1T-HfS2 (P-3m1), Ba on Hf's site | r2SCAN+rVV10 with HSE06 band edges (remark: not converged with the cell's size; a charge may not be stable; a lower state may be missing) | (2-/-) thermodynamic transition level above the valence band edge: 1.60 eV | (2-/-) thermodynamic transition level below the conduction band edge: 0.26 eV
bare AlN(10-10), band of the antisymmetric C-H stretch of CH3 bonded to N (the highest in wavenumber of 3 such; one mode per cell) at the reacting site after the step Hf(NMe2)4 → Hf(NMe2)3* + NMe2*, 0.9 nm² cell | HSE06-D3(BJ) (remark: not checked against measurements; this method's intensities are noisy here, and weak ones by twofold or more; the product may have lower forms) | out-of-plane IR intensity per cell: 0.0 km/mol
adsorbate-free Mo(110), Cl atom (bonded to 3 Mo of the surface; one of 3 alike) of reacted NbCl5 (split into Cl2Nb (on Mo) and 3 × Cl (on Mo)), θ = 0.89 nm⁻² | PBEsol ΔSCF on r2SCAN+rVV10 geometries (remark: not checked against measurements; other products may be lower) | ΔEB(Cl 2p3/2) + Φ(adsorbate-free surface), relative to the average over 5 Cl bonded to Nb in gaseous NbCl5: -1.63 eV
amorphous Ga-Zn oxide (Ga:Zn = 1:1), O atom (bonded to 1 Ga and 3 Zn at 1.85 to 2.04 Å), defect-free, quenched sample 6 | r2SCAN with semicore states (remark: such values missed their lab check; a learned potential made the glass) | NQCC C_Q for ¹⁷O: -1.85 MHz